formula	system	method	remark	binding energy (positive if bound) relative to interstitial H 6.0 Å into the amorphous InGaZnO4 (Fermi level at the VBM of amorphous InGaZnO4) [eV]	binding energy (positive if bound) relative to interstitial H 6.0 Å into the amorphous InGaZnO4 (Fermi level at mid-gap of amorphous InGaZnO4) [eV]	binding energy (positive if bound) relative to interstitial H 6.0 Å into the amorphous InGaZnO4 (Fermi level at the CBM of amorphous InGaZnO4) [eV]
O vacancy with added H near the amorphous SiO2/amorphous InGaZnO4 interface	within non-crystalline InGaZnO4, 3.3 Å from interface no. 1	r²SCAN	one site in one model; includes a wider rearrangement of the stack; a lower structure may be missing; the passivant doesn't stay bonded at the defect; its depth differs with its charge; not checked against measurements	-0.42	-0.42	-0.42